Computed values

At the HSE06 on r²SCAN+rVV10 geometries level, rock salt Al0.67Sc0.33N with La on 2.08% of the cation sites (stress-free, one quasi-random Al31Sc16LaN48 cell) (remark: this method missed its lab check) shows a computed energy gap (counting any defect levels) of 2.31 eV.
According to ωB97M-V//PBE0-D3(BJ), the gas-phase reaction Al(N(CH3)2)2Cp → Al(N(CH3)2)Cp + N(CH3)2 (remark: not checked against measurements) has a ΔHr(T = 298 K) of 364.3 kJ mol⁻¹.
According to transition-state theory on rev-vdW-DF2//r²SCAN+rVV10, the etch step CH3F(g) → CH2 (on 3 W) + F (on 1 W) + H (on 3 W) (CH3F breaking its C-F bond) on bare WC(0001), ending in W (0.88 nm² cell) (remark: not checked against measurements; the saddle may be that of another motion) has a log10(rate/s⁻¹) per free site, from the gas at 1 Torr and 25 °C of -3.7, a log10(rate/s⁻¹) per free site, from the gas at 1 Torr and 250 °C of -1.3, a log10(rate/s⁻¹) per free site, from the gas at 1 Torr and 600 °C of 0.2, a log10 of the rate constant (s⁻¹) from the adsorbed state at 25 °C of 1.4, a log10 of the rate constant (s⁻¹) from the adsorbed state at 250 °C of 5.9 and a log10 of the rate constant (s⁻¹) from the adsorbed state at 600 °C of 8.4.
At the HSE06-D3(BJ)//r²SCAN+rVV10 level, the reaction H(g) + H* → H2(g) (abstraction by a radical) at a surface In atom on H-terminated InN(0001) (H on three top atoms in four, 1.30 nm² cell) (remark: r2SCAN+rVV10 missed its lab check on barriers; no saddle was found) shows an effective energy barrier including the desorption step (largest climb from any state to any later state) of 0.18 eV.
According to r²SCAN+rVV10, the etch step (*Ge)(*Si)GeCl2 + Cl2(g) → (*Si)GeCl3 + *GeCl (Cl2 breaking the Ge-Ge back bond; once the site has reacted with 1 Cl2) on Si0.5Ge0.5(100)-(2×1), with one Cl on each dimer atom (at the Ge that starts bonded to Cl at 2.18, Cl at 2.27, Si at 2.44 and Ge at 2.52 Å, whose 2.52 Å bond breaks, 1.22 nm² cell) (remark: this method missed its lab check on barriers; a lower path may exist; includes the strain of a crowded layer; one random arrangement of the alloy) has a forward barrier from the adsorbed state of 0.40 eV, an energy of the transition state with respect to the infinitely separated reactants of 0.34 eV, a reverse activation energy of 2.27 eV and an overall Ea (max. rise from any state to a later state) of 0.40 eV.
According to RPBE + transition-state theory with a kT/h prefactor, trivalent Ge center back-bonded to two Ge atoms and one O atom near the Ge(001)/GeO2 interface (0.9 Å into the Ge from interface 1, total charge 0, reaction: Ge-H → H in one of that atom's back bonds) (remark: one path at one site in one model; not checked against measurements) has a lg(kf/s⁻¹), ZPE-corrected, at 125 °C of -0.3, a lg(kf/s⁻¹), ZPE-corrected, at 400 °C of 5.3, a log10(k_rev/s⁻¹) with zero-point energy correction at 125 °C of 6.5 and a log10(k_rev/s⁻¹) with zero-point energy correction at 400 °C of 9.3.
At the rev-vdW-DF2 level, the reaction cyclo[CH(SiH3)CHCHCHCH]* → cyclo[CH(SiH2)CHCHCHCH]* + H* on Si/Ti-terminated C54-TiSi2(131) (axes a < b < c) (remark: this method missed its lab check) shows an activation barrier relative to the adsorbed reactant of 0.06 eV and an energy of the activated complex relative to the reactant in the gas phase of -2.31 eV.
According to r²SCAN, Hf on Al's site in alpha-Al2O3 (R-3c) (charge +1) has a shortest Hf–O distance around Hf (×3) of 1.97 Å, a longitudinal force constant ΦL(Hf–O) for the 3 O atoms nearest to Hf of 16.5 eV/Å², a distance from Hf to each of its 4th through 6th closest O neighbors of 2.11 Å and a radial spring constant between hafnium and the 4th to 6th closest oxygen atoms of 6.0 eV/Å².
At the RPBE//r²SCAN+rVV10 level, pentakis(dimethylamido)tantalum adsorbed on clean TiN(100) surface (1.16 nm² cell) (remark: not checked against measurements; crowded by its periodic images) shows an E_ads of the molecule (negative = bound) of 2.33 eV.
According to ωB97M-V//ωB97X-D3(BJ), the gas-phase dissociation PCl2(NEtMe)⁻ → PCl2⁻ + NEtMe (remark: not checked against measurements) has a dissociation energy at 0 K of 2.25 eV.
At the HSE06 on r²SCAN+rVV10 geometries level, layered hexagonal (held flat) GaN with Ca on 8.33% of the cation sites and Ta on 4.17% of the cation sites (stress-free, one quasi-random Ga42Ca4Ta2N48 cell) (remark: not checked against measurements) shows an energy relative to the wurtzite phase of 379.8 meV per formula unit.
According to LAK on r²SCAN geometries, an O atom (bonded to 1 In, 1 Ga and 2 Zn; 2.61 Å from the defect) at interstitial H (charge -1; as a hydroxyl; nearest metals Zn at 2.5 Å, Ga at 2.6 Å, Zn at 2.6 Å, Zn at 2.6 Å and In at 2.7 Å) in amorphous InGaZnO_x (In/Ga/Zn molar ratio 3/1/2) (remark: such values missed their lab check; a learned potential made the glass; it may ionize in a larger cell; metals trap two of the electrons, and in HSE06 such forms are almost never as stable as charge +1; includes a lasting rearrangement of the glass) has a ¹⁷O quadrupolar coupling constant C_Q of 2.57 MHz.
According to rev-vdW-DF2, the Ge_Rh defect 1.8 Å below the Rh(100) surface (remark: this method missed its lab check on pure metals) has an E_f(Ge_Rh) with respect to solid Ge and Rh of -0.74 eV and a solute segregation energy (zero at the corresponding site 3.7 Å deep, negative where this site is more stable) of -0.18 eV.
At the r²SCAN+rVV10 level, the reaction O-H* + HfCp(OMe)3 → O-Hf(OMe)3* + CpH (HfCp(OMe)3 = (cyclopentadienyl)trimethoxohafnium) on OH-terminated amorphous Ta2O5 (4.7 OH nm⁻²) (1.27 nm² cell) (remark: one patch of a glass that a learned potential made; the slab has a lower form) shows a Bader partial charge on the reacting H atom in the transition-state structure of 0.41 e and a Bader partial charge on the reacting Hf atom in the transition-state structure of 2.65 e.
At the RPBE//rev-vdW-DF2 level, the reaction NH2* → NH* + H* on Si-terminated PtSi(011) (axes b < a < c) shows an activation barrier relative to the adsorbed reactant of 1.95 eV.
According to rev-vdW-DF2, the reaction Si3H8* + Cl* → SiH3SiH2SiH2* + HCl* on Sc/Si-terminated ScSi(010) (axes c < a < b) (remark: this method missed its lab check; the program warned about an electronic state; freeing the products takes more than this barrier; only an estimate, as no saddle converged; a reactant or product has no intact minimum) has an activation barrier with respect to the separately adsorbed reactants of 2.16 eV.
At the binary-encounter-Bethe (BEB) theory on Hartree-Fock orbitals with an ωB97M-V threshold level, gaseous PhNMe2 (name: N,N-dimethylaniline) (remark: not checked against measurements) shows a total electron impact ionisation cross-section at 8 eV of 0.178 Å², a total electron impact ionisation cross-section at 10 eV of 0.893 Å², a total electron impact ionisation cross-section at 12 eV of 1.83 Å², a total electron impact ionisation cross-section at 15 eV of 3.49 Å², a total electron impact ionisation cross-section at 20 eV of 7.45 Å² and a total electron impact ionisation cross-section at 30 eV of 13.7 Å².
At the PBE0-D3(BJ)//ωB97X-D3(BJ) level, gaseous CF3CN (name: trifluoroacetonitrile) (remark: not checked against measurements) shows an E(neutral) − E(anion) at the anion's equilibrium geometry of 1.37 eV.
According to HSE06 on r²SCAN geometries, an In atom (bonded to 4 O; to 6 O without the defect; 3.62 Å from the defect) at interstitial H (charge -1; as a hydroxyl; nearest metals Ga at 2.4 Å, In at 2.6 Å, In at 2.7 Å, Ga at 2.8 Å and Ga at 2.9 Å) in In-Ga-O in the amorphous phase (In:Ga at. ratio 1:1) (remark: such values missed their lab check, which had only other elements; a learned potential made the glass; the structure isn't a minimum in HSE06; metals trap two of the electrons, and in HSE06 such forms are almost never as stable as charge +1; includes a lasting rearrangement of the glass) has a ¹¹⁵In nuclear quadrupole coupling constant (C_Q) of -245 MHz.
According to RPBE, a single Cu adatom on Ti(0001) (unreacted with the surface) (remark: the same calculation in r2SCAN+rVV10 missed its lab check; the slab's magnetism may be an artefact) has a binding energy relative to the free atom (positive = bound) of 3.04 eV.
At the r²SCAN level, NbAl3 intermetallic (#139) (D022 structure) shows a Bader charge of Nb (on the site beside 12 Al) of -0.63 e and a Bader charge of Al (on the site beside 4 Nb and 8 Al) of 0.35 e.
At the vdW-DF2 level, NH2 on the bare platinum (111) surface (coverage 0.94 per nm², intact) (remark: the same calculation in r2SCAN+rVV10 missed its lab check) shows an energy of adsorption, negative when adsorption is favorable of -2.24 eV.
At the optB88-vdW//rev-vdW-DF2 level, the reaction Me-amd* → CH3NC(CH3)NCH2* + H* on Al/Ni-terminated NiAl(110) (Me-amd: N,N'-dimethylacetamidinate) (remark: the same calculation in rev-vdW-DF2 missed its lab check) shows an activation barrier relative to the adsorbed reactant of 1.22 eV.
According to B2GP-PLYP-D3(BJ)//ωB97X-D3(BJ), the gas-phase dissociative electron attachment e⁻ + TaCl5 → TaCl4⁻ + Cl (remark: not checked against measurements; a ground state's spin is unsure) has a 0 K thermochemical limit for the reaction of 1.98 eV.
At the r²SCAN level, an In atom (neighbours O at 2.07, 2.10, 2.11, 2.16, 2.20 and 2.48 Å; nearest metal Ga at 3.00 Å; 4.68 Å from the defect) at interstitial H (charge 0; as H on metal; nearest metals Zn at 1.8 Å, In at 2.4 Å, Zn at 2.5 Å, In at 2.9 Å and Ga at 3.2 Å) in amorphous InGaZnO4 with a low mass density of 5.53 g cm⁻³ (remark: a learned potential made the glass; this form is never the stable one in HSE06) shows a spin-up minus spin-down s-electron count in the atomic PAW sphere of 0.001 electrons, a l = 1 projected spin population in the atom's PAW augmentation sphere of 0.004 electrons and a spin-up minus spin-down d occupation in the atom's PAW sphere of 0.002 electrons.
According to PBEsol on r²SCAN+rVV10 geometries, anatase TiO2 with 1 Sc for Ti and 1 interstitial H in 16 formula units (lowest arrangement found, stress-free, space group Pm, the ideal anatase cell's axes a ≤ b) (remark: this method missed its lab check) has an optical dielectric constant ε_opt (E ∥ a) of 6.66, an ε∞ along b of 6.46 and an electronic (ion-clamped) permittivity along c of 6.03.
According to r²SCAN+rVV10, wurtzite GaN with B on 4.17% of the cation sites ((0001) film at -1% biaxial strain, one quasi-random Ga46B2N48 cell) (remark: this method missed its lab check) has a high-frequency dielectric constant perpendicular to the c axis of 5.30 and an electronic contribution-only relative permittivity ε∞,33, 3 ∥ c of 5.55.
At the scalar-relativistic CCSD(T) level, an isolated neutral Ca–In atom pair (lowest electronic state found, relative to the separate atoms) (remark: not checked against measurements) shows an interaction energy at a separation of 1.3 Å of 50.59 eV, an interaction energy at a separation of 1.4 Å of 35.51 eV, an interaction energy at a separation of 1.5 Å of 25.14 eV, an interaction energy at a separation of 1.6 Å of 17.95 eV, an interaction energy at a separation of 1.8 Å of 9.387 eV and an interaction energy at a separation of 2 Å of 4.953 eV.
At the rev-vdW-DF2 on r²SCAN+rVV10 geometries level, one Ni atom on free-standing monolayer GaSe with one Se vacancy in the upper face (remark: the same calculation in r2SCAN+rVV10 missed its lab check) shows a binding energy at the most stable site, relative to the free atom (positive = bound) of 5.39 eV and a transition-state energy for penetration relative to the free atom of -3.14 eV.
According to r²SCAN with semicore states, an O atom (bonded to 3 In and 1 Ga at 2.06 to 2.31 Å) in amorphous InGaZnO_x (In/Ga/Zn molar ratio 2/2/1) (defect-free, quenched sample 5) (remark: such values missed their lab check; a learned potential made the glass) has a ¹⁷O quadrupolar coupling constant C_Q of 1.60 MHz.
According to CCSD(T)//ωB97X-D3(BJ), the gas-phase dissociative electron attachment e⁻ + TeH(iPr) → TeH⁻ + iPr (remark: not checked against measurements) has a 0 K thermochemical limit for the reaction of 0.06 eV.
At the r²SCAN+rVV10//rev-vdW-DF2 level, cyclo[C(CH2CH3)(O)CHCHCHCH](ads) + O(ads) → cyclo[C(CH2CH3)(O)CCHCHCH](ads) + OH(ads) on Ru(10-15) (remark: the same calculation in rev-vdW-DF2 missed its lab check) shows an activation barrier with respect to the separately adsorbed reactants of 1.59 eV.